Compound  Symmetry  Case  Functional  Remark  Surface energy [J/m²]
Cs2Te3  Immm  (100) slab, 6.6 Å thick  DFT-LDA  doubtful: it includes the strain energy of another functional's geometry  0.49
Ir4Ni5  I4/mmm  (110) slab, 22.0 Å thick  HSE03  doubtful: it includes the strain energy of another functional's geometry  2.63
CaMg2P2O8  P-3  (10-11) slab, 11.5 Å thick  r2SCAN meta-GGA  -  0.61
Mg2Ga2Al3  C2/m  (001) surface, 13.3 Å film  DFT (PBEsol)  -  0.81
CuAlGe  F-43m  (110) slab, 6.1 Å thick  r2SCAN+D3(BJ)-ATM+SOC  -  1.28
LaBrI2  P21/m  (010) slab, 11.4 Å thick  r2SCAN meta-GGA  -  0.29
C40 tantalum digermanide  P6422  (0001) slab, 11.2 Å thick  DFT (PBEsol)  -  2.03
LaRuIrB2  I-4m2  (100) slab, 3.9 Å thick  PET-OMat-S (machine-learned potential)  -  1.90
LaNi2Ga  R-3m  (10-10) surface, 12.0 Å film  HSE06 hybrid DFT  doubtful: it includes the strain energy of another functional's geometry  1.52
NbV4Mn5  P4/mmm  (110) slab, 8.1 Å thick  PET-OMat-S (machine-learned potential)  -  2.69
Sr2PdGa3  P-6m2  (11-20) slab, 8.7 Å thick  r2SCAN meta-GGA  -  0.96
Y2RhSn  P21/m  (100) slab, 17.4 Å thick  r2SCAN meta-GGA  -  1.09
LaPdGa4  Cmcm  (110) slab, 12.5 Å thick  PET-OMat-S (machine-learned potential)  -  0.85
ScAgCuIn  F-43m  (110) slab, 13.8 Å thick  r2SCAN meta-GGA  -  1.28
Ag4Al7  C2/m  (001) surface, 13.1 Å film  HSE06 hybrid DFT  doubtful: it includes the strain energy of another functional's geometry  1.04
Ag2GaAl4  R-3m  (11-20) slab, 6.0 Å thick  DFT-LDA  doubtful: it includes the strain energy of another functional's geometry  1.01
Fe2PdNi2  P4/mbm  (100) slab, 10.1 Å thick  r2SCAN meta-GGA  doubtful: it includes the strain energy of another functional's geometry  2.07
YZrAs  P4/nmm  (100) slab, 8.1 Å thick  DFT (PBEsol)  -  1.56
SrPt2ZnGe  I-4m2  (100) slab, 6.5 Å thick  PET-OMAD-S (machine-learned potential)  -  1.00
Mg2SSe  Pmmn  (010) slab, 10.6 Å thick  DFT-LDA  doubtful: it includes the strain energy of another functional's geometry  0.58
Ti6Bi2N  P-3m1  (0001) slab, 9.6 Å thick  vdW-DF2  doubtful: it includes the strain energy of another functional's geometry  1.14
KLiCu2Br4  I222  (001) slab, 4.2 Å thick  PBEsol+D3(BJ)  doubtful: it includes the strain energy of another functional's geometry  0.22
InAl2P2As  Cm  (010) slab, 10.0 Å thick  DFT-LDA  doubtful: it includes the strain energy of another functional's geometry  0.90
Rh5In6  Immm  (001) slab, 6.8 Å thick  HSE06 hybrid DFT  doubtful: it includes the strain energy of another functional's geometry  1.16
AcBr2I  Cmcm  (100) slab, 9.6 Å thick  r2SCAN meta-GGA  -  0.32
Y2ZrAs3  I4/mmm  (110) slab, 5.6 Å thick  r2SCAN meta-GGA  -  0.72
La2Rh3Ge  P63/mmc  (10-10) slab, 4.9 Å thick  HSE06 hybrid DFT  doubtful: it includes the strain energy of another functional's geometry  1.26
In3GaNAs3  Cm  (010) surface, 4.0 Å film  PET-OMat-S (machine-learned potential)  -  0.30
Zr2N2O  C2/m  (010) slab, 6.4 Å thick  DFT (PBEsol)  -  1.26
Y3Co2Sn3  C2/m  (010) slab, 4.3 Å thick  DFT (PBEsol)  -  1.47
LaCr2P2  I4/mmm  (101) surface, 7.1 Å film  DFT (PBEsol)  -  1.67
SnGeBi2Se5  Cm  (010) slab, 11.6 Å thick  HSE06 hybrid DFT  -  0.08